First-principles data

compound & space group & method & lowest Γ-point phonon frequency excluding acoustic modes (imaginary reported as negative) [cm-1] \\
\hline
YbHg$_2$ & P6/mmm & PBEsol & 46.43 \\
Zr$_4$FeCu$_3$ & P4/mmm & PBEsol & 47.73 \\
RbAlSbH & R3m & MACE-MPA-0 (machine-learned potential) & 63.50 \\
RuAl$_8$ & I4/mmm & PBEsol & 124.1 \\
rhombohedral SiSbTe₃ & R-3, No. 148 & rVV10 & 35.06 \\
Pd$_5$Zn & P$\bar{6}$2m & PBEsol & 92.88 \\
CaAuAgIn & F-43m & PET-OMAD-S (machine-learned potential) & 62.33 \\
ScHfRuCo & F$\bar{4}$3m & MACE-MPA-0 (machine-learned potential) & 143.9 \\